Computed values

PET-OMat-S (machine-learned potential) run on Y2ScInN4 (R3m), -1.5% biaxial strain in the (0001) plane finished: E_strained − E_unstrained = 7.154 meV/atom, average in-plane stress (tensile positive) = -5.787 GPa
PBE+D3(BJ) run on kesterite Cu2ZnSnSe4 (I-4), -2.25% biaxial strain in the (001) plane finished: E_strained − E_unstrained = 4.637 meV/atom, average in-plane stress (tensile positive) = -1.442 GPa
CHGNet 0.3.0 (machine-learned potential) run on NbSSe, sheet, +1.5% uniaxial strain in its plane, at right angles to a shortest lattice vector finished: E_strained − E_unstrained = 0.640 meV/atom, σ2D (uniaxial, tensile positive) = 0.412 N/m
r2SCAN run on cubic ThO₂ (Fm3̄m), applied [001]–[110] shear of +1.8% finished: E_strained − E_unstrained = 1.114 meV/atom, shearing stress = 1.365 GPa
SevenNet-l3i5 (machine-learned potential) run on La2RuAlO6 (R-3), -1.5% uniaxial strain along [0001] finished: E_strained − E_unstrained = 1.257 meV/atom, stress along the uniaxial loading direction (positive for tension) = -2.261 GPa
optB88-vdW run on monoclinic Sn₃S₂Se₄ (C2/m), (100)-plane biaxial strain: +1.5% finished: E_strained − E_unstrained = 2.320 meV/atom, average in-plane stress (tensile positive) = 0.887 GPa
PBEsol run on Cd4S2SeTe (Cm), -3% biaxial strain in the (001) plane finished: E_strained − E_unstrained = 11.09 meV/atom, average in-plane stress (tensile positive) = -2.093 GPa
PBEsol run on tetragonal SrCaTi₂O₆ (I4̄2m), applied [100]–[001] shear of +3% finished: E_strained − E_unstrained = 1.857 meV/atom, shearing stress = 2.923 GPa
LDA run on fcc Sn, uniaxial strain ε = +1.2% along [111] (remark: doubtful: the k-mesh, or the interpolation on it, may be too coarse) finished: E_strained − E_unstrained = -0.965 meV/atom, stress along the uniaxial loading direction (positive for tension) = -0.640 GPa
MACE-MPA-0 (machine-learned potential) run on orthorhombic Ba₂SrTi₃O₉ (Cmmm), (001)-plane biaxial strain: -1% finished: E_strained − E_unstrained = 2.659 meV/atom, average in-plane stress (tensile positive) = -3.387 GPa
rigid-ion Morse (force field) run on tetragonal ZrO₂, (001)-plane biaxial strain: -1.5% (remark: doubtful) finished: E_strained − E_unstrained = 11.98 meV/atom, average in-plane stress (tensile positive) = -11.93 GPa
r2SCAN run on SnGe3Se4 (C2/m), +1% biaxial strain in the (001) plane, other dimensions held finished: E_strained − E_unstrained = 1.693 meV/atom, average in-plane stress (tensile positive) = 1.254 GPa